Formula, System, Functional, Remark, IR intensity per cell from the dynamic dipole normal to the surface [km/mol]
α-cristobalite SiO2(101) with 4.9 single silanols per nm², "band of the O-H stretch of hydrogen-bonded OH bonded to Si (one mode per cell) at the reacting site after the step O-H* + HfCp2Cl2 → O-Hf(C5H5)2Cl* + HCl, 1.6 nm² cell", r²SCAN+rVV10, not checked against measurements; the product may have lower forms, 160